DFT results

TaNbVC2N (Pm)
functional: PBEsol
density of states within about 0.4 eV of the Fermi energy: 0.482 states/eV per atom
enthalpy of mixing ΔH_mix from the P-6 end members TaNbVN₃ and TaNbVC₃: 0.914 meV per atom

Hf₂ZrC₃ (P-3m1), point defect P_C (next to 3 Hf and 3 Zr), 1 in 12
functional: PBEsol
substitution energy E_sub: 0.27 eV

(010)-oriented ordered Hf₀.₅Ti₀.₅O₂ surface (Pc), 10.5 Å film
functional: LAK
remark: doubtful: it includes the strain energy of another functional's geometry
surface energy σ: 0.89 J m-2

ordered Hf₀.₅Ti₀.₅Si₂ (F222), neutral point defect Oᵢ, 36-atom cell
functional: r²SCAN
density of states within about 0.4 eV of the Fermi energy: 0.301 states/eV per atom

Nb (niobium) (Im-3m), (110) surface, 7.0 Å film
functional: PBE
mean nearest-neighbour (NN) spacing: 2.812 Å
slab thickness between the outermost nuclei: 4.549 Å
minimum nearest-neighbour distance: 2.812 Å

rock-salt ScBi (Fm-3m), (001) surface, 9.0 Å film
functional: PBEsol
density of states within about 0.2 eV of the Fermi energy: 0.218 states/eV per atom

InSbSe₃ (R3m), freestanding sheet, 1 layer
functional: r2SCAN+D3(BJ)
ΔH_f: -0.42 eV atom⁻¹

BiSbSe₂Te (R3m)
functional: RPBE+D3
m_h* (harmonic average over directions): 0.261 mₑ

SrPbBr₂I₂ (C2/m), freestanding sheet, 1 layer
functional: PBE+D3(BJ)
ionization energy: 6.63 eV

GeSi5N8 (Pm), Al substituting for Si (site 4 of 5), 10% Al
functional: HSEsol
calculated widest gap in the density of states around E_F: 4.936 eV
calculated E_LUMO − E_HOMO: 0.000 eV
highest spin magnetic moment among all atomic sites: 0.244 μ_B

In₄S₃ (Pnnm)
functional: r2SCAN+D4
ΔH_f: -0.64 eV atom⁻¹

ordered CaBr₁.₅Cl₀.₅ (Pm)
functional: PBEsol
mean Br–neighbor distance (3 nearest neighbors): 2.873 Å
mean Cl–neighbor distance (3 nearest neighbors): 2.735 Å